Computed values

- rhombohedral BaPd2Ga (R-3m): r²SCAN+SOC formation energy -0.72 eV per atom
- triclinic Co4Cu3PtNi6 (P1): MACE-MPA-0 (machine-learned potential) formation energy 0.03 eV per atom